Simulation summary

According to DFT (r2SCAN), Ca2CuAu4Ge3 (P-4m2) has an interband ε2 (3 eV) of 9.9 and an interband ε2 (5 eV) of 6.5.

According to DFT (r2SCAN), BaPt4Al4 (I4/m) has a nearest neighbours (Pt–Al) of 2.48 Å and a nearest neighbours (Ba–Pt) of 3.28 Å.

According to hybrid DFT (HSE06), KPuBr6 (R-3) has a calculated least direct gap of 1.50 eV.

At the hybrid DFT (HSE06) level, TlAg3VSe4 (P-43m) shows a calculated band gap of 1.24 eV.

According to DFT (r2SCAN), Sr2RhIr3 (R-3m) has a sizes of spin moments (with spin-orbit coupling, Ir) of 0.00 μB.

At the r2SCAN+U level, La2NiMnO6 (Fm-3m) shows a mean Bader charge (La) of 2.17 e, a mean Bader charge (Ni) of 1.37 e, a mean Bader charge (Mn) of 1.98 e and a mean Bader charge (O) of -1.28 e.

At the r2SCAN shifted to the HSE06 gap level, BiGaWO6 (P-31c) shows a refractive index at long wavelengths of 2.37, an electronic permittivity of 5.59, a refractive index at 589 nm of 2.50, a birefringence at long wavelengths of 0.020, a birefringence at 589 nm of 0.047 and a Abbe number of 13.

At the DFT (r2SCAN) level, LaRhPb (P-62m) shows a states at the Fermi level per eV per atom of its element (La 5d) of 0.96, a states at the Fermi level per eV per atom of its element (La 4f) of 0.14, a states at the Fermi level per eV per atom of its element (Rh 4d) of 0.63, a states at the Fermi level per eV per atom of its element (Pb 6s) of 0.023 and a states at the Fermi level per eV per atom of its element (Pb 6p) of 0.92.

According to DFT (r2SCAN), CaRuO4 (P-1) has a hole mass (at 6° from b) of 4.8 m_e, a hole mass (at 10° from a) of 16 m_e and a hole mass (at 5° from the normal to the ab plane) of 45 m_e.

At the hybrid DFT (HSE06) level, Cs2LaInBr6 (P21/c) shows a calculated least direct gap of 3.74 eV, a calculated band gap with spin-orbit coupling of 3.64 eV and a calculated least direct gap with spin-orbit coupling of 3.69 eV.

At the DFT (r2SCAN) level, Sc2MgPt4Al (P4/mmm) shows a states at the Fermi level of 0.35 per eV per atom.

At the DFT (r2SCAN) level, Ti2ZnN (R-3m) shows a quadrupole coupling size (Zn) of 27.7 MHz, a highest NQR line (Zn) of 8.30 MHz, a field gradient Vzz (N) of -0.11 ×10²¹ V/m², a field gradient's asymmetry (N) of 0.00, a quadrupole coupling size (N) of 0.056 MHz and a highest NQR line (N) of 0.042 MHz.

At the DFT (r2SCAN) level, Co2HfGa (P4/mmm) shows a mean Bader charge (Co) of -0.73 e, a mean Bader charge (Hf) of 1.46 e and a mean Bader charge (Ga) of 0.00 e.

According to DFT (r2SCAN), Tl2WO4 (P-3m1) has an electron density of states mass of 3.7 m_e, an effective density of conduction states at 300 K of 1.8e+20 per cm³, a distance to the next conduction band of 0.20 eV, a hole mass of 2.3 m_e, a hole density of states mass of 6.3 m_e and an effective density of valence states at 300 K of 4e+20 per cm³.

According to DFT (r2SCAN), Sr2ErReO6 (Fm-3m) has a bulk modulus of 163 GPa.

At the DFT (r2SCAN) level, LiMoO2(PO4) (Pbcn) shows a mean Bader charge (Li) of 0.91 e, a mean Bader charge (Mo) of 2.89 e, a mean Bader charge (P) of 3.91 e and a mean Bader charge (O) of -1.28 e.